low-density amorphous InGaZnO4 (5.53 g/cm³), O atom (bonded to 2 In and 1 Ga at 1.79 to 2.10 Å), undefected host, quenched structure no. 1 by DFT (r2SCAN) (remark: such values missed their lab check; a learned potential made the glass) => quadrupole coupling C_Q of ¹⁷O 4.54 MHz, field-gradient asymmetry η 0.62
Mo (110), bare, MoOCl4 adsorbed on a full inhibitor layer of (dimethylamino)trimethylsilane (bound by SiMe3(NMe2) → SiC5H14N* + ½ H2; 2.0 per nm²), less one molecule per cell,, supercell area 1.54 nm², p_gas = 10 Pa by transition-state theory on optB88-vdW//r²SCAN+rVV10 (remark: not checked against measurements; with estimated vibrations) => log10 of the equilibrium fractional coverage by the intact molecule, ignoring reactions (400 °C) 0.0
clean monoclinic HfO2(-111) surface, band of the C-H stretch of CH3 bonded to N (the highest in wavenumber of 3 such; one mode per cell) at the reacting site after the step SiMe3(NMe2) → SiMe3* + NMe2*, computational cell 1.3 nm² in area by r²SCAN+rVV10 (remark: such values missed their lab check in r2SCAN+rVV10; the product may have lower forms) => harmonic wavenumber 3163 cm-1, anharmonic wavenumber (Morse estimate) 3038 cm-1, harmonic wavenumber with D in place of H 2335 cm-1
single-layer NbOBr2 with the NbOI2-type structure, biaxial strain of -4%, optimized from a polar starting geometry by DFT (LDA) (remark: not checked against measurements; it has no polar well) => lattice constant along the metal-oxygen chain axis 3.661 Å, lattice constant along the halogen-bridged axis 6.627 Å, thickness between its outer atomic planes 4.19 Å, metal dimerization (long minus short metal-metal distance across the halogen bridges) 0.808 Å, 2D stress along the metal-oxygen chain axis (positive if tensile) -7.89 N/m, 2D stress along the halogen-bridged axis (positive if tensile) -2.84 N/m
isobutene adsorbed on hydroxylated α-Al2O3(0001), with 15.3 bridging OH per nm², adsorbed as the whole molecule, 0.73 per square nanometre by RPBE-D3//r²SCAN+rVV10 (remark: not checked against measurements) => adsorption energy (negative if bound) -0.55 eV
otherwise H-terminated Si(110), band of the scissor of SiH2 bonded to C and Si (one mode per cell) at the reacting site after the step SiH3CH3(g) → SiH2CH3* + H* (at two bonded surface atoms (bare Si and bare Si)), computational cell 1.3 nm² in area by DFT-PBEsol (remark: not checked against measurements; the product may have lower forms) => infrared intensity (per cell, field normal to the surface) 1.2 km/mol
an O dangling bond (backed by one Si) near the interface of amorphous SiO2 on monolayer MoS2, 0.5 Å into the amorphous SiO2 from interface 1 by HSE06+D3(BJ) (remark: one site in one model) => net spin moment (charge state +1) 0.00 μB, length of the O atom's shortest bond, to S (charge state +1) 1.573 Å, intrinsic atomic orbital (IAO) charge of the O atom (charge state +1) -0.80 e
(11-20)-plane 180° domain wall of wz-Zn0.833Mg0.167O, (11-20) armchair IDB, one 240-site random-alloy cell by r²SCAN+rVV10 => mean bond length of Zn (inside a domain) 1.969 Å, mean bond length of Mg (inside a domain) 1.959 Å, mean bond length of Zn (at the wall) 1.968 Å, mean bond length of Mg (at the wall) 1.956 Å
NH2/NH-terminated amorphous Si3N4 (4.3 NH2/nm², 4.3 NH/nm²), tetraisopropoxohafnium adsorbed on a full inhibitor layer of acetylacetone (enol) (bound by Hacac + NH2* → C5H7O2* + NH3; 3.4 per nm²), less one molecule per cell,, supercell area 1.16 nm², p_gas = 10 Pa by transition-state theory on r²SCAN+rVV10 (remark: not checked against measurements; crowded by its periodic images; one patch of a glass that a learned potential made; the slab has a lower form; with estimated vibrations) => log10 of the equilibrium fractional coverage by the intact molecule, ignoring reactions (250 °C) -6.3
a-In-Zn-O (cation ratio In:Zn = 1:3), Zn atom (bonded to 5 O at 1.96 to 2.39 Å), undefected host, quenched structure no. 2 by HSE06 on r²SCAN geometries (remark: such values missed their lab check; a learned potential made the glass) => quadrupole coupling C_Q of ⁶⁷Zn 21.2 MHz
reaction Ir(MeCp)(chd)(g) + 9/2 H2(g) → Ir(s) + 6 C2H4(g), chd: 1,3-cyclohexadiene by ωB97M(2) with measured sublimation enthalpies (remark: the same calculation in ωB97M-V missed its lab check) => reaction enthalpy at 298 K 1.84 eV
Cu (111), bare, reaction [C6H5N]H* + Hf(NO3)4 → [C6H5N]Hf(NO3)3* + HNO3 at a full inhibitor layer of aniline (bound by aniline → C6H6N* + ½ H2; 5.4 per nm²), supercell area 1.48 nm², p_gas = 10 Pa by transition-state theory on rev-vdW-DF2//r²SCAN+rVV10 (remark: not checked against measurements; a lower path may exist; from a constrained structure, not a true saddle; with estimated vibrations) => log10 of the rate constant of the reaction from the adsorbed state in s⁻¹ (250 °C) -63.9
freestanding Hf0.5Zr0.5O2 membrane with (100) faces and 6 cation layers, derived from the polar oIII polymorph (Pca2_1), polar axis c, Hf and Zr in alternate planes, 1×2 cell, bare, doped with 1 Si for Hf per 51 Å² cell, dopants in the middle layers by one-shot HSE06 on r²SCAN+rVV10 orbitals and geometries (remark: not checked against measurements; includes the doped film's leaving its phase) => solution energy (taking up α-cristobalite and giving off monoclinic HfO2) 0.274 eV per Si
zirconium(IV) silicate (space group I41/amd), Va_Si, charge -3, spin 1/2, about Cs symmetry, nucleus: Zr with 8 O at 1.91 to 2.37 Å, 4.52 Å from the atom with the most spin by hybrid DFT (HSE06) (remark: this charge is never the stable one) => net spin on the atom (in its Voronoi cell) 0.002 electrons, net d spin on the atom (in its PAW sphere) 0.001 electrons
two-atom system of uncharged Br and In in free space, most stable electronic state found by scalar-relativistic r²SCAN => highest occupied orbital energy (1.3 Å apart) -4.03 eV, highest occupied orbital energy (1.4 Å apart) -4.23 eV, highest occupied orbital energy (1.5 Å apart) -4.43 eV, highest occupied orbital energy (1.6 Å apart) -4.63 eV, highest occupied orbital energy (1.8 Å apart) -5.06 eV, highest occupied orbital energy (2 Å apart) -5.50 eV
the gas-phase dissociative electron attachment e⁻ + GeH3Br → GeH2Br⁻ + H by PBE0-D3(BJ)//ωB97X-D3(BJ) (remark: not checked against measurements) => thermochemical threshold energy at 0 K 1.01 eV
cobalt monosilicide (space group P213), off-center Cl_Co by r²SCAN + defect scattering theory (remark: not checked against measurements; only the initial slope, as a whole at.% may add far less; may not be converged with the cell's size) => residual resistivity in the dilute limit 2450 μΩ cm per at.%
interstitial C at the coincidence interface of NiAl(110) with Si-terminated 3C-SiC(111), one solute atom per 1.16 nm², matched at 10:14 surface cells, rotated by 10.9°, SiC strained by 1.4% and -0.6% by RPBE (remark: the same calculation in r2SCAN missed its lab check; an idealized interface, with no sites tried inside the SiC; includes a transfer of charge that parted faces wouldn't have) => Rice-Wang change in the work of separation per solute atom (negative if embrittling) (solute on the SiC fracture surface) -0.47 eV
α-In2Se3 vdW bilayer stacked AcBbA BcCaB with fourfold coordination in the two inner cation planes, +1% equibiaxial strain, bottom-up stacking notation, uppercase anions by rev-vdW-DF2 with spin-orbit coupling (remark: not checked against measurements; a layer's own planes slip at some shifts, so it may keep its form only by symmetry) => mean electrostatic potential at the upper layer's atoms minus the lower's -6.6 mV
the reaction SiH2I2* → SiH2I* + I* on Si-terminated Mo3Si(110) by harmonic transition-state theory on rev-vdW-DF2 (remark: this method missed its lab check on barriers; it probably has a faster way to split) => log10 of the forward rate constant in s⁻¹ (200 °C) 11.1, log10 of the forward rate constant in s⁻¹ (300 °C) 11.3, log10 of the forward rate constant in s⁻¹ (400 °C) 11.5, log10 of the backward rate constant in s⁻¹ (300 °C, per site at unit coverages) 8.7, log10 of the reaction probability per collision from the gas (300 °C) 0.0
antipolar orthorhombic (Pbca) HfO2 doped with 6.25 cat.% La, charge-compensated by oxygen vacancies on 1.56% of the O sites, relaxed lattice parameters and positions (zero stress), one Hf30La2O63 SQS, no configurational averaging by r²SCAN+rVV10 => volume per cation site 33.56 Å³
the aqueous cleavage of the Si-O bond of Si(OH)2F-OSi(OH)3 (a cluster model of SiO2) by two HF, 3 further explicit waters, etchant at 1 mol/L, its parts already together, associative path by ωB97M-V/SMD//B3LYP-D4 (remark: this method missed its lab check) => electronic energy of the product complex relative to the separated reactants -81.3 kJ/mol
two-atom system of uncharged Se and Xe in free space, lowest-energy state found, classical scattering from the repulsive branch, Se incident on Xe at rest, as a function of laboratory energy by scalar-relativistic r²SCAN (remark: not checked against measurements) => nuclear stopping cross section (at 160 eV) 402 eV Å², nuclear stopping cross section (at 480 eV) 739 eV Å², nuclear stopping cross section (at 1601 eV) 1340 eV Å², nuclear stopping cross section (at 4804 eV) 2100 eV Å²
SiH3(NMe2) adsorbed on bare CoSi2(111), ending in a Si-Co-Si trilayer, coverage 0.91 per nm², intact by r²SCAN+rVV10 (remark: not checked against measurements; at best metastable, as a reacted form is lower in r2SCAN+rVV10) => adsorption energy (negative if bound) -1.19 eV